Within PET-MAD-S 1.6 (machine-learned potential), Mo4TaHf (space group Cmmm, No. 65) (remark: without LO-TO splitting) is found to have a highest phonon wavenumber at q = 0 (without LO–TO splitting) of 261 cm-1.

Ba3GeN (space group Pm-3m) was studied in PET-OMAD-S (machine-learned potential), where its V/N equals 32 Å^3/atom.

Within r2SCAN, BiGaO3 (space group Pcca) (+1.5% biaxial strain in the (010) plane, other dimensions held) is found to have an E(ε) − E(0) of 3.608 meV/atom and an average of the two in-plane principal stresses (tension taken as positive) of 2.681 GPa.

Sr2Au4ZnGaIn2 (space group C222) was studied in PBEsol, where its bulk elastic modulus equals 72 GPa.

ZnPd2CaSr (space group Imm2, No. 44) was studied in PBEsol, where its Debye temperature from elastic constants equals 255.3 K.

Within PBEsol, Li3N (space group Pm-3m, No. 221) (uniaxial [001] strain of +3%) is found to have a lowest Γ-point phonon frequency excluding acoustic modes (imaginary reported as negative) of 254.4 cm-1, a lattice thermal conductivity at room temperature, averaged over x, y and z of 18.91 W m-1 K-1, a phonon thermal conductivity perpendicular to the c-axis at room temperature of 19.13 W m-1 K-1, a κ_L along the c axis at room temperature of 18.46 W m-1 K-1 and an average lattice thermal conductivity of the isotopically pure crystal at room temperature of 19.82 W m-1 K-1.

HgCd3SeTe3 (space group Amm2, No. 38) (at the lattice parameters of Pb3HgSeTe3) was studied in HSE06, where its calculated smallest direct gap equals 0.385 eV.

Within PET-OMAD-S (machine-learned potential), RhLiRbCsBr6 (space group P3m1, No. 156) is found to have a V/N of 30 Å^3/atom.

Within DD-RSH-CAM, 4H-SnS2 is found to have a calculated smallest direct gap of 2.674 eV. In the lab, SnS2 (CdI2 type (C6), P-3m1) shows a smallest direct gap of 2.88 eV (direct transition, optical absorption).

Within r²SCAN-L, LaMg6Ca (space group P-6m2, No. 187) is found to have a formation energy per atom of -0.1 eV atom⁻¹.

TiCaF6 (space group C2/m, No. 12) was studied in r2SCAN, where its mean clamped-ion dielectric constant equals 2.050 and its zero-frequency electronic refractive index (directional average) equals 1.432.

LaCoNiAs2 (space group I-4m2) was studied in HSE06, where its DOS within ~0.2 eV of E_F equals 0.358 states/eV per atom, its degree of spin polarisation around E_F equals 0.80 % and its maximum atom-resolved spin moment equals 1.864 μB.